Calculated properties

rev-vdW-DF2 gives the reaction Al(CH3)3* → Al(CH3)2* + CH3* on Al/Ni-terminated NiAl(110) precovered with 1.8 (Cp) per nm² (cell cross-section 1.64 nm^2) a d_TS(Al-C), breaking bond of 3.13 Å, a transition-state imaginary-mode wavenumber with immobile slab atoms, sign dropped of 81 cm-1, a net Bader charge of the adsorbate at the transition state of -0.02 e and a ZPE(TS) − ZPE(reactant state) of -0.02 eV.

rev-vdW-DF2 predicts that the reaction AlCpI2* → AlI2* + (Cp)* on Al/Sc-terminated Al3Sc(111) has a d_TS(Al-C), breaking bond of 2.20 Å, a transition-state imaginary-mode wavenumber with immobile slab atoms, sign dropped of 35 cm-1, a net Bader charge of the adsorbate at the transition state of -0.86 e and a ZPE(TS) − ZPE(reactant state) of -0.01 eV.

rev-vdW-DF2 gives the Co(0001)-mediated fragmentation of Al(CH3)* into Al* and CH3* a d_TS(Al-C), breaking bond of 2.34 Å, a transition-state imaginary-mode wavenumber with immobile slab atoms, sign dropped of 108 cm-1, a net Bader charge of the adsorbate at the transition state of 0.59 e and a ZPE(TS) − ZPE(reactant state) of -0.05 eV.

rev-vdW-DF2 gives the reaction Al(CH3CH(CH2)CH3)3* → Al(CH3CH(CH2)CH3)2* + CH3CH(CH2)CH3* on Al-terminated θ-CuAl2(001) precovered with 21.9 Cu per nm² (cell cross-section 1.83 nm^2) (remark: the layer has a lower arrangement that the search missed; the layer is metastable) a d_TS(Al-C), breaking bond of 3.28 Å, a transition-state imaginary-mode wavenumber with immobile slab atoms, sign dropped of 56 cm-1, a net Bader charge of the adsorbate at the transition state of 0.24 e and a ZPE(TS) − ZPE(reactant state) of -0.02 eV.

rev-vdW-DF2 predicts that the reaction Al(C2H5)2F* → Al(C2H5)F* + C2H5* on Al/Rh-terminated RhAl(110) has a d_TS(Al-C), breaking bond of 3.39 Å, a transition-state imaginary-mode wavenumber with immobile slab atoms, sign dropped of 59 cm-1, a net Bader charge of the adsorbate at the transition state of -0.01 e and a ZPE(TS) − ZPE(reactant state) of -0.05 eV.

rev-vdW-DF2 gives the reaction Al(CH3)2Cl* → Al(CH3)Cl* + CH3* on Al/Co-terminated CoAl(110) precovered with 1.9 (EtCp) per nm² (cell cross-section 1.6 nm^2) a d_TS(Al-C), breaking bond of 2.17 Å, a transition-state imaginary-mode wavenumber with immobile slab atoms, sign dropped of 103 cm-1, a net Bader charge of the adsorbate at the transition state of -0.08 e and a ZPE(TS) − ZPE(reactant state) of -0.03 eV.

rev-vdW-DF2 gives the reaction Al(N(CH3)2)2(CH3)* → Al(N(CH3)2)2* + CH3* on Al-terminated Al3Ti(110) a d_TS(Al-C), breaking bond of 3.92 Å, a transition-state imaginary-mode wavenumber with immobile slab atoms, sign dropped of 80 cm-1, a net Bader charge of the adsorbate at the transition state of -1.56 e and a ZPE(TS) − ZPE(reactant state) of -0.07 eV.

rev-vdW-DF2 predicts that the surface reaction Al(C2H5)2_ads → Al(C2H5)_ads + C2H5_ads on RuAl(100), Al termination has a d_TS(Al-C), breaking bond of 3.59 Å, a transition-state imaginary-mode wavenumber with immobile slab atoms, sign dropped of 28 cm-1, a net Bader charge of the adsorbate at the transition state of -1.19 e and a ZPE(TS) − ZPE(reactant state) of -0.05 eV.

rev-vdW-DF2 predicts that the formation of Al(CH3CH(CH2)CH3)F* and CH3CH(CH2)CH3* from Al(CH3CH(CH2)CH3)2F* on the Al3Ta(110) slab terminated by Al atoms has a d_TS(Al-C), breaking bond of 3.59 Å, a transition-state imaginary-mode wavenumber with immobile slab atoms, sign dropped of 138 cm-1, a net Bader charge of the adsorbate at the transition state of -1.16 e and a ZPE(TS) − ZPE(reactant state) of -0.04 eV.

rev-vdW-DF2 gives decomposition of adsorbed Al(CH3)3 to adsorbed Al(CH3)2 and adsorbed CH3 on the W(110) surface (remark: the saddle is mainly another motion than the bond's breaking) a d_TS(Al-C), breaking bond of 2.16 Å, a transition-state imaginary-mode wavenumber with immobile slab atoms, sign dropped of 20 cm-1, a net Bader charge of the adsorbate at the transition state of 0.03 e and a ZPE(TS) − ZPE(reactant state) of 0.02 eV.

rev-vdW-DF2 gives the reaction Al(CH3)* + H* → Al* + CH4* on Cu(111) a d_TS(Al-C), breaking bond of 2.15 Å, a r(C···H) of the newly forming bond in the transition structure of 1.55 Å, a transition-state imaginary-mode wavenumber with immobile slab atoms, sign dropped of 1257 cm-1, a net Bader charge of the adsorbate at the transition state of 0.85 e and a ZPE(TS) − ZPE(reactant state) of -0.05 eV.

rev-vdW-DF2 predicts that the reaction Al(CH3)2(Cp)* → Al(CH3)(Cp)* + CH3* on Al/Ir-terminated IrAl(110) (remark: close to its periodic image, so may depend on the cell's size) has a d_TS(Al-C), breaking bond of 3.59 Å, a transition-state imaginary-mode wavenumber with immobile slab atoms, sign dropped of 97 cm-1, a net Bader charge of the adsorbate at the transition state of -0.14 e and a ZPE(TS) − ZPE(reactant state) of -0.07 eV.

rev-vdW-DF2 predicts that the reaction Al(CH3CH(CH2)CH3)2(CH3)* → Al(CH3CH(CH2)CH3)2* + CH3* on Al-terminated γ-TiAl(110) has a d_TS(Al-C), breaking bond of 2.33 Å, a transition-state imaginary-mode wavenumber with immobile slab atoms, sign dropped of 72 cm-1, a net Bader charge of the adsorbate at the transition state of -0.95 e and a ZPE(TS) − ZPE(reactant state) of -0.01 eV.